DFT results

sodium tin selenide (Na2SnSe3) [#14] / the study of doping limits (r2SCAN+rVV10, against HSE06's band edges) / n-type doping limit below the conduction-band bottom: 0.40 eV
Rb3BP2 [#15] / the study of doping limits (r2SCAN+rVV10, against HSE06's band edges) / n-type doping limit below the conduction-band bottom: -0.17 eV
KAlSb4 [Pnma] / the study of doping limits (r2SCAN+rVV10, against HSE06's band edges) / n-type doping limit below the conduction-band bottom: -0.56 eV / p-type doping limit above the valence-band top: -0.25 eV
bismuth copper oxyselenide [#129] / the study of doping limits (r2SCAN+rVV10, against HSE06's band edges) / n-type doping limit below the conduction-band bottom: 0.53 eV
calcium pyroantimonate [#74] / the study of doping limits (r2SCAN, against HSE06's band edges) / n-type doping limit below the conduction-band bottom: -0.55 eV / p-type doping limit above the valence-band top: 0.98 eV
ordered Hg0.25Cd0.75Te [#215] / the study of doping limits (r2SCAN+rVV10, against HSE06's band edges) / n-type doping limit below the conduction-band bottom: -0.13 eV / p-type doping limit above the valence-band top: -0.15 eV
strontium zinc arsenide (SrZn2As2) [#164] / the study of doping limits (r2SCAN, against HSE06's band edges) / n-type doping limit below the conduction-band bottom: 0.01 eV / p-type doping limit above the valence-band top: -0.95 eV / lower doping limit: -0.95 eV
Mg3V2O8 [Cmce] / the study of doping limits (r2SCAN, against HSE06's band edges) / n-type doping limit below the conduction-band bottom: 0.41 eV / p-type doping limit above the valence-band top: 1.48 eV
zinc tantalum nitride (Zn2TaN3) [#36] / the study of doping limits (r2SCAN, against HSE06's band edges) / n-type doping limit below the conduction-band bottom: 0.30 eV / p-type doping limit above the valence-band top: 1.26 eV
Ge4SeS3 [P-1] / the study of doping limits (r2SCAN+rVV10, against HSE06's band edges) / n-type doping limit below the conduction-band bottom: 0.688 eV / p-type doping limit above the valence-band top: -0.29 eV
strontium molybdenum nitride (Sr5Mo2N7) [#2] / the study of doping limits (r2SCAN, against HSE06's band edges) / n-type doping limit below the conduction-band bottom: -0.04 eV / p-type doping limit above the valence-band top: -0.39 eV / higher doping limit: -0.04 eV
Ag4CdSi2S7 [#9] / the study of doping limits (r2SCAN, against HSE06's band edges) / n-type doping limit below the conduction-band bottom: 1.343 eV / p-type doping limit above the valence-band top: 0.33 eV
SrCa3Ti4O12 [Pm] / the study of doping limits (r2SCAN, against HSE06's band edges) / n-type doping limit below the conduction-band bottom: -0.93 eV / p-type doping limit above the valence-band top: 1.35 eV
CoZr6Cl15 [Im-3m] / the study of doping limits (r2SCAN+rVV10, against HSE06's band edges) / n-type doping limit below the conduction-band bottom: -0.806 eV / p-type doping limit above the valence-band top: -0.62 eV
gallium(III) selenide [#15] / the study of doping limits (r2SCAN, against HSE06's band edges) / n-type doping limit below the conduction-band bottom: 0.57 eV / p-type doping limit above the valence-band top: -0.14 eV
Cu2CdSnSe3S [#8] / the study of doping limits (r2SCAN, against HSE06's band edges) / n-type doping limit below the conduction-band bottom: 0.05 eV / p-type doping limit above the valence-band top: 0.13 eV / higher doping limit: 0.13 eV
cesium samarium cadmium telluride (CsSmCdTe3) [#63] / the study of doping limits (r2SCAN+rVV10, against HSE06's band edges) / n-type doping limit below the conduction-band bottom: 0.29 eV / p-type doping limit above the valence-band top: -0.08 eV / lower doping limit: -0.08 eV
silver zinc gallium telluride (AgZnGaTe3) [#21] / the study of doping limits (r2SCAN+rVV10, against HSE06's band edges) / n-type doping limit below the conduction-band bottom: 0.36 eV / p-type doping limit above the valence-band top: 0.10 eV / lower doping limit: 0.10 eV
GaAlSb2 [R3m] / the study of doping limits (r2SCAN+rVV10, against HSE06's band edges) / n-type doping limit below the conduction-band bottom: -0.25 eV / p-type doping limit above the valence-band top: -0.70 eV
ordered In0.75Ga0.25P [#215] / the study of doping limits (r2SCAN+rVV10, against HSE06's band edges) / n-type doping limit below the conduction-band bottom: -0.525 eV / p-type doping limit above the valence-band top: -0.41 eV
černýite (copper cadmium tin sulfide) / the study of doping limits (r2SCAN, against HSE06's band edges) / n-type doping limit below the conduction-band bottom: 0.22 eV / p-type doping limit above the valence-band top: 0.20 eV
chalcopyrite BeSnP2 / the study of doping limits (r2SCAN, against HSE06's band edges) / n-type doping limit below the conduction-band bottom: -0.02 eV / p-type doping limit above the valence-band top: -0.07 eV / lower doping limit: -0.07 eV
AgAlTeS [#9] / the study of doping limits (r2SCAN, against HSE06's band edges) / n-type doping limit below the conduction-band bottom: 1.05 eV / p-type doping limit above the valence-band top: 0.09 eV / lower doping limit: 0.09 eV
Ag2CdSnSe3S [Cm] / the study of doping limits (r2SCAN+rVV10, against HSE06's band edges) / n-type doping limit below the conduction-band bottom: 0.007 eV / p-type doping limit above the valence-band top: 0.24 eV